Calculated properties

Ag on Si(110) by r²SCAN with HSE06 band edges => Φ_Bn 0.674 eV, Φ_Bp 0.445 eV; vs measured: Ag on Si: Schottky barrier for electrons = 0.78 eV (300 K), Schottky barrier for holes = 0.54 eV (300 K, typical value, clean interface, zero field)
orthorhombic Ag₃AsS₄(010) with an orthorhombic ZrPtGe(001) overlayer by r²SCAN+rVV10 with HSE06 band edges (remark: this method failed a lab check: a barrier's change between two metals on one substrate) => Φ_Bn 0.361 eV, Φ_Bp 1.23 eV
tetragonal CdZnTe₂(100) [zincblende (110)] with a MgCu2-type YNi₂(111) overlayer by r²SCAN+rVV10 with HSE06 band edges (remark: this method failed a lab check: a barrier's change between two metals on one substrate) => Φ_Bn 0.780 eV, Φ_Bp 0.749 eV
GaN channel with an a-AlLaO₃ dielectric by r²SCAN with hybrid band edges (remark: a learned potential made the glass; this method failed a lab check: barrier for electrons) => conduction band step from the semiconductor to the insulator 2.09 eV
4H-SiC channel with an a-Al₀.₅Sc₀.₅O₁.₀₉N₀.₂₇ dielectric by r²SCAN with hybrid band edges (remark: a learned potential made the glass; this method failed a lab check: barrier for electrons) => conduction band step from the semiconductor to the insulator 0.570 eV
P63/mmc Sr(10-11) on P-4m2 InGaP2(112) [zincblende (110)] by r²SCAN+rVV10 with HSE06 band edges (remark: this method failed a lab check: a barrier's change between two metals on one substrate) => Φ_Bn 0.588 eV, Φ_Bp 1.19 eV
P63/mmc Mg(0001) on R-3c GaF3(0001), fit 2 by r²SCAN+rVV10 with HSE06 band edges (remark: this method failed a lab check: a barrier's change between two metals on one substrate) => Φ_Bn 0.327 eV, Φ_Bp 7.44 eV
single-layer PtSe₂/PtTe by r²SCAN+rVV10 with HSE06 band edges (remark: this method failed a lab check: a barrier's change between two contacts, against spectra) => Φ_Bn 0.885 eV, Φ_Bp 0.856 eV
Si(001)/Al interface by r²SCAN with HSE06 band edges (remark: this method failed a lab check: a barrier's change between two contacts on one III–V crystal; this method failed a lab check: a barrier's change between two nitrides or other such compounds on Si or Ge) => Φ_Bn 0.567 eV, Φ_Bp 0.552 eV; vs measured: Al on Si: Schottky barrier for electrons = 0.72 eV (typical value, n-type), Schottky barrier for holes = 0.58 eV (thick diode, I-V)
cubic ZnS(110) with an orthorhombic Cr₃C₂(001) overlayer by r²SCAN+rVV10 with HSE06 band edges (remark: this method failed a lab check: a barrier's change between two metals on one substrate) => Φ_Bn 0.704 eV, Φ_Bp 2.70 eV
tetragonal Cu₂HgSiTe₄(001) with a body-centered cubic Nb(110) overlayer by r²SCAN+rVV10 with HSE06 band edges (remark: this method failed a lab check: a barrier's change between two metals on one substrate) => Φ_Bn 0.471 eV, Φ_Bp 0.222 eV
Si(001)/GdSi interface, with interfacial Al by r²SCAN with HSE06 band edges (remark: this method failed a lab check: a barrier's change on adding atoms; 4f levels left out) => Φ_Bn 0.395 eV, Φ_Bp 0.724 eV
CoAl(110) bonded to Sc₂O₃(110) by r²SCAN+rVV10 with HSE06 band edges => Φ_Bn 1.83 eV
cubic CdS(100) with a 3C-Ag(100) overlayer, fit 2 by r²SCAN+rVV10 with HSE06 band edges (remark: this method failed a lab check: a barrier's change between two metals on one substrate) => Φ_Bn 0.506 eV, Φ_Bp 1.60 eV; vs measured: Ag on CdS: Schottky barrier for electrons = 0.58 eV (300 K, vacuum cleaved, C-V)
SiGe(001)/Hf₅Si₃ interface by r²SCAN with HSE06 band edges => Φ_Bn 0.585 eV, Φ_Bp 0.449 eV
orthorhombic ScAlN₂(110) [wurtzite (10-10)] with a NiAs-type RhTe(10-10) overlayer by r²SCAN+rVV10 with HSE06 band edges (remark: this method failed a lab check: a barrier's change between two metals on one substrate) => Φ_Bn 2.46 eV, Φ_Bp 1.75 eV
I4/mmm Pt2Si(101) on I-43d Bi4Ge3O12(110) by r²SCAN+rVV10 with HSE06 band edges (remark: this method failed a lab check: a barrier's change between two metals on one substrate) => Φ_Bn 2.60 eV, Φ_Bp 1.98 eV
Ga₂AsP(110)/Pd₂Si interface by r²SCAN with HSE06 band edges (remark: this method failed a lab check: a barrier's change between two contacts on one III–V crystal; this method failed a lab check: a barrier's change between two nitrides or other such compounds on Si or Ge) => Φ_Bn 1.20 eV, Φ_Bp 0.606 eV
tetragonal Ca₂ZnN₂(110) with a hexagonal VP(10-10) overlayer by r²SCAN+rVV10 with HSE06 band edges (remark: this method failed a lab check: a barrier's change between two metals on one substrate) => Φ_Bn 0.227 eV, Φ_Bp 1.37 eV
cubic BaS(100) with a hexagonal Mg(0001) overlayer by r²SCAN+rVV10 with HSE06 band edges (remark: this method failed a lab check: a barrier's change between two metals on one substrate) => Φ_Bn 0.507 eV, Φ_Bp 2.56 eV
cubic ZnGa₂O₄(111) with a hexagonal TaS₂(0001) overlayer by r²SCAN+rVV10 with HSE06 band edges (remark: this method failed a lab check: a barrier's change between two metals on one substrate) => Φ_Bn 3.45 eV, Φ_Bp 0.972 eV
cubic LaN(100) with a tetragonal CuAl₂(211) overlayer by r²SCAN+rVV10 with HSE06 band edges (remark: this method failed a lab check: a barrier's change between two metals on one substrate) => Φ_Bn -0.436 eV, Φ_Bp 1.08 eV
cubic SrSe(100) with a tetragonal CrO₂(100) overlayer by r²SCAN+rVV10 with HSE06 band edges (remark: this method failed a lab check: a barrier's change between two metals on one substrate) => Φ_Bn 2.78 eV, Φ_Bp 0.159 eV
single-layer arsenene/Ti(0001) by r²SCAN+rVV10 with HSE06 band edges (remark: the sheet didn't stay whole; this method failed a lab check: a barrier's change between two contacts, against spectra) => Φ_Bn 1.17 eV, Φ_Bp 0.940 eV